Computed values

Formula	Symmetry	System	Functional	Remark	Result	experiment
ZrRe2Pd9	P4/mmm, No. 123	-	PET-OMat-S (machine-learned potential)	without LO-TO splitting	highest-frequency Γ mode without LO–TO splitting 197 1/cm	-
Ru2FeAl	Fm-3m, No. 225	-	r²SCAN	not the ground state	V/N 13.1 Å^3/atom	-
ScP	P6_3/mmc, No. 194	B4-type starting model	SOGGA	-	N(E) within ~0.2 eV of EF 0.075 states/eV per atom; ΔE relative to the NiAs-type structure 179.1 meV/atom	-
Pb2CdS2Se	Imm2, No. 44	-	MACE-MPA-0 (machine-learned potential)	-	minimum optical phonon frequency ω_min at the Γ point (imaginary modes negative) -65.04 1/cm	-
TiVN2	R-3m, No. 166	under uniaxial strain of +1.2% in the [11-20] direction	GGA-PBEsol	-	V/N 8.9 Å^3/atom	-
ZrB12	Fm-3m, No. 225	-	GGA-PBEsol	-	crystal density 3.674 g cm⁻³	density 3.63 g/cm³ (cubic, from X-rays)
LaYTa2O8	C2, No. 5	-	GGA-PBEsol	-	electron effective mass 1.33 m_0	-
Ruddlesden–Popper K3Cd2F7	I4/mmm, No. 139	-	DFT-LDA	-	electron effective mass 0.50 m_0	-